Calculated properties

r2SCAN on r2SCAN+rVV10 geometries run on β-Si3N4(0001) (6.0 NH2/nm², 6.0 NH/nm²), surface N atom (bonded to H and Si, and to Ti of the adsorbate; donating an H bond to N; 0.1 Å above the adsorbate-free surface's top heavy atom) beside the adsorbed product of the step N-H* + Ti(OiPr)4 → N-Ti(OiPr)3* + iPrOH, adsorption density 0.67 nm⁻² (remark: the product may have lower forms) finished: ground-state q_Bader(N) = -1.73 e, Bader charge on N in the core-hole state, including the charge of the hole = -1.45 e